We ran r2SCAN on Cu1 O7 Rb4 Si2 [P$\bar{1}$] and found that its total magnetic moment per atom is 0.00 Bohr magnetons per atom. We ran r2SCAN+U on Ruddlesden-Popper Sr$_{2}$FeO$_{4}$ (remark: the magnetic order is undecided) and found that its total magnetic moment per atom is 0.57 Bohr magnetons per atom. When Zr5Se8 [Cm] is calculated with r2SCAN+rVV10, the total magnetic moment per atom is 0.00 Bohr magnetons per atom. We ran r2SCAN+rVV10 on K1 P2 S6 Sb1 [P2$_{1}$] and found that its total magnetic moment per atom is 0.00 Bohr magnetons per atom.